DFT results

| Crystal | System | Theory | Remark | Result |
|---|---|---|---|---|
| OH-functionalized amorphous SiO₂ (4.1 groups/nm²) | reaction O-H* + SiMe2Cl2 → O-SiMe2Cl* + HCl (first ligand exchange), 1.45 nm² supercell | transition-state theory on HSE06-D3(BJ)//r²SCAN+rVV10 | r2SCAN+rVV10 missed its lab check on barriers; one patch of a glass that a learned potential made | lg(k/s⁻¹) for passage over the barrier from the adsorbed state at 400 °C 0.8 |
| InF3(01-12) | ligand transfer F* + HI → I* + HF, which hands I to a top In atom (originally bonded to 6 F), 1.17 nm² cell | transition-state theory on r²SCAN+rVV10 | this method missed its lab check on barriers | lg(k/s⁻¹) at 150 °C, reactant already adsorbed 10.6; lg(k/s⁻¹) at 250 °C, reactant already adsorbed 11.1; lg(k/s⁻¹) at 350 °C, reactant already adsorbed 11.4 |
| hydroxylated MgO(111) (13.1 bridging OH nm⁻²) | etch step *Mg + *OH + HCl(g) + H2O(g) → *Mg-Cl + H2O(g) + H2O(g) (HCl turning OH into H2O, with H2O as the proton's relay), 0.91 nm² surface cell | transition-state theory on r²SCAN+rVV10 | not checked against measurements; a higher saddle may lie on the way; a lower path may exist; the products lie above the transition state; the saddle covers only a later part of the step; the saddle may be that of another motion | decimal logarithm of the rate constant for barrier crossing from an intermediate, k in s⁻¹, 25 °C -3.8; decimal logarithm of the rate constant for barrier crossing from an intermediate, k in s⁻¹, 250 °C 3.5; decimal logarithm of the rate constant for barrier crossing from an intermediate, k in s⁻¹, 600 °C 7.5 |
| NH₂/NH-terminated β-Si₃N₄(0001) (6.0 and 6.0 nm⁻², respectively) | reaction Al-N-H* + AlCl3 → Al-N-AlCl2* + HCl (next cycle's ligand exchange; following N-H* + AlMe3 → N-AlMe2* + CH4 and then N-AlMe2* + NH3 → N-AlMe(NH2)* + CH4 and then N-AlMe(NH2)* + NH3 → N-Al(NH2)2* + CH4; the grafted Al is bonded to one N and two NH2 of the surface), 1.50 nm² supercell | transition-state theory on rev-vdW-DF2//r²SCAN+rVV10 | r2SCAN+rVV10 missed its lab check on barriers; the products lie above the transition state | lg(k/s⁻¹) for passage over the barrier from the adsorbed state at 100 °C 2.6; lg(k/s⁻¹) for passage over the barrier from the adsorbed state at 200 °C 4.6; lg(k/s⁻¹) for passage over the barrier from the adsorbed state at 300 °C 6.0; lg(k/s⁻¹) for passage over the barrier from the adsorbed state at 400 °C 6.9 |
| otherwise clean germanium (001)-(2×1) surface | reaction SbH* → Sb* + H* (decomposition of an adsorbed fragment; the group's H moves to a surface Ge atom that is two bonds from its site) bridging the two atoms of one dimer (Ge and Ge), 2.56 nm² surface cell | transition-state theory on rev-vdW-DF2//r²SCAN+rVV10 | r2SCAN+rVV10 missed its lab check on barriers | base-10 logarithm of the barrier-crossing rate constant in s⁻¹ at 300 °C 6.4; base-10 logarithm of the barrier-crossing rate constant in s⁻¹ at 400 °C 7.4; base-10 logarithm of the barrier-crossing rate constant in s⁻¹ at 500 °C 8.1 |
| InN (10-10) surface, otherwise clean | reaction SiH3* → SiH2* + H* (decomposition of an adsorbed fragment; the group's H moves to a surface N atom that is two bonds from its site, and its Si atom bonds to a surface In atom that is three or more bonds from its site) at two bonded surface atoms (In-H and N-SiH3), 1.61 nm² surface cell | transition-state theory on HSE06-D3(BJ)//r²SCAN+rVV10 | r2SCAN+rVV10 missed its lab check on barriers | base-10 logarithm of the barrier-crossing rate constant in s⁻¹ at 400 °C 4.2; base-10 logarithm of the barrier-crossing rate constant in s⁻¹ at 550 °C 5.8; base-10 logarithm of the barrier-crossing rate constant in s⁻¹ at 700 °C 6.9 |
| Si(111), with one F on each top Si atom | etch step (*Si)SiF3 + Br(g) → *Si• + SiBrF3(g) (Br• breaking the last Si-Si back bond; once the site has reacted with 2 F2), 1.15 nm² cell | transition-state theory on rev-vdW-DF2//r²SCAN+rVV10 | r2SCAN+rVV10 missed its lab check on barriers; an adsorbed atom starts beneath the surface; semilocal DFT tends to lower or remove radicals' barriers | lg(k/s⁻¹) at 25 °C, reactant already adsorbed 9.2 |
| hydroxylated α-Al₂O₃(0001) surface bearing 15.3 bridging OH per nm² | reaction O-H* + SiMe2(OMe)2 → O-SiMe2(OMe)* + MeOH (first ligand exchange), 1.37 nm² supercell | transition-state theory on rev-vdW-DF2//r²SCAN+rVV10 | r2SCAN+rVV10 missed its lab check on barriers; a higher saddle may lie on the way | lg(k/s⁻¹) for passage over the barrier from the adsorbed state at 100 °C -2.1; lg(k/s⁻¹) for passage over the barrier from the adsorbed state at 200 °C 1.1; lg(k/s⁻¹) for passage over the barrier from the adsorbed state at 300 °C 3.1; lg(k/s⁻¹) for passage over the barrier from the adsorbed state at 400 °C 4.6 |
| otherwise clean InSb(110) | reaction Cl* + H* → HCl(g) (recombinative desorption) at two bonded surface atoms (In-Cl and Sb-H), 1.80 nm² cell | transition-state theory on RPBE//r²SCAN+rVV10 | r2SCAN+rVV10 missed its lab check on barriers | base-10 logarithm of the barrier-crossing rate constant in s⁻¹ at 300 °C 4.9; base-10 logarithm of the barrier-crossing rate constant in s⁻¹ at 400 °C 6.1; base-10 logarithm of the barrier-crossing rate constant in s⁻¹ at 500 °C 7.0 |
| clean Ta(110) | reaction F* + BF2* → BF3 (ligand's removal by a reducing agent's fragment; following BF3 → BF2* + F*; the grafted B is bonded to three Ta of the surface), 1.23 nm² surface cell | transition-state theory on RPBE//r²SCAN+rVV10 | not checked against measurements | base-10 logarithm of the barrier-crossing rate constant in s⁻¹ at 100 °C 3.4; base-10 logarithm of the barrier-crossing rate constant in s⁻¹ at 200 °C 5.3; base-10 logarithm of the barrier-crossing rate constant in s⁻¹ at 300 °C 6.4; base-10 logarithm of the barrier-crossing rate constant in s⁻¹ at 400 °C 7.3 |
| otherwise adsorbate-free Si(001)-(2×1) | reaction F* + H* → HF(g) (recombinative desorption) at neighbouring atoms of two dimers in one row (Si-F and Ge-H), 2.36 nm² supercell | transition-state theory on HSE06-D3(BJ)//r²SCAN+rVV10 | r2SCAN+rVV10 missed its lab check on barriers; the reference surface relaxed to a lower form | common logarithm of the barrier-crossing rate coefficient in s⁻¹ at 400 °C -5.1; common logarithm of the barrier-crossing rate coefficient in s⁻¹ at 600 °C -0.9; common logarithm of the barrier-crossing rate coefficient in s⁻¹ at 800 °C 1.8; common logarithm of the barrier-crossing rate coefficient in s⁻¹ at 1000 °C 3.6 |
| (0001) surface of LaF₃ | ligand transfer F* + BBr3 → Br* + BFBr2, which hands Br to a top La atom (originally bonded to 9 F), 1.33 nm² surface cell | transition-state theory on rev-vdW-DF2//r²SCAN+rVV10 | r2SCAN+rVV10 missed its lab check on barriers; a lower path may exist | lg(k/s⁻¹) at 150 °C, reactant already adsorbed 5.7; lg(k/s⁻¹) at 250 °C, reactant already adsorbed 7.1; lg(k/s⁻¹) at 350 °C, reactant already adsorbed 8.1 |
| clean GaAs(111)B-2×2 | reaction AsH2C(CH3)3(g) → AsHC(CH3)3* + H* (dissociative adsorption) at two atoms of one trimer (bare As and bare As), 1.66 nm² cell | transition-state theory on rev-vdW-DF2//r²SCAN+rVV10 | r2SCAN+rVV10 missed its lab check on barriers | common logarithm of the rate constant in s⁻¹ for the adsorbed reactant to cross the barrier at 400 °C -0.2; common logarithm of the rate constant in s⁻¹ for the adsorbed reactant to cross the barrier at 550 °C 2.1; common logarithm of the rate constant in s⁻¹ for the adsorbed reactant to cross the barrier at 700 °C 3.7 |
| hydroxylated monoclinic HfO₂(-111) surface with terminal and bridging OH densities of 2.3 and 2.3 nm⁻², respectively | reaction O-H* + O-Zr(NMe2)3* → (O)2Zr(NMe2)2* + HNMe2 (later ligand exchange; following O-H* + Zr(NMe2)4 → O-Zr(NMe2)3* + HNMe2; the grafted Zr is bonded to two O of the surface), 1.31 nm² surface cell | transition-state theory on RPBE//r²SCAN+rVV10 | r2SCAN+rVV10 missed its lab check on barriers | base-10 logarithm of the barrier-crossing rate constant in s⁻¹ at 100 °C -4.8; base-10 logarithm of the barrier-crossing rate constant in s⁻¹ at 200 °C -1.2; base-10 logarithm of the barrier-crossing rate constant in s⁻¹ at 300 °C 1.1; base-10 logarithm of the barrier-crossing rate constant in s⁻¹ at 400 °C 2.8 |
| NH₂- and H-covered (10-10) face of GaN (one NH₂ on each topmost gallium, one H on each topmost nitrogen) | etch step *Ga + *NH + HF(g) + H2O(g) → *Ga-F + *NH-H + H2O(g) (HF splitting its H-F bond over Ga and NH, with H2O as the proton's relay), 0.99 nm² surface cell | transition-state theory on rev-vdW-DF2//r²SCAN+rVV10 | not checked against measurements; a lower path may exist; the products lie above the transition state | log10 of the rate constant in s⁻¹ for passage from the adsorbed state through the TS at 25 °C -28.8; log10 of the rate constant in s⁻¹ for passage from the adsorbed state through the TS at 250 °C -10.7; log10 of the rate constant in s⁻¹ for passage from the adsorbed state through the TS at 600 °C -1.0 |
| hydroxylated bixbyite Y2O3(111), with 3.1 bridging OH per nm² | reaction O-H* + WF6 → O-WF5* + HF (first ligand exchange), 1.94 nm² cell | transition-state theory on rev-vdW-DF2//r²SCAN+rVV10 | r2SCAN+rVV10 missed its lab check on barriers; a higher saddle may lie on the way; a more strongly bound state lies off this path; other bonds change too | common logarithm of the rate constant in s⁻¹ for the adsorbed reactant to cross the barrier at 100 °C -6.8; common logarithm of the rate constant in s⁻¹ for the adsorbed reactant to cross the barrier at 200 °C -2.7; common logarithm of the rate constant in s⁻¹ for the adsorbed reactant to cross the barrier at 300 °C -0.1; common logarithm of the rate constant in s⁻¹ for the adsorbed reactant to cross the barrier at 400 °C 1.8 |